First-principles data

Q: What does r²SCAN on HSE06 geometries give for rhodium at an interstitial site in 4H-SiC (P6_3mc, hexagonal) (4H polytype, charge +1, spin 1, about C3v symmetry) (remark: the ground state is unsure)?
A: The net unpaired spin on all carbon atoms combined is 0.55 electrons, the net unpaired spin on all rhodium atoms combined is 1.04 electrons and the net unpaired spin on all silicon atoms combined is 0.40 electrons.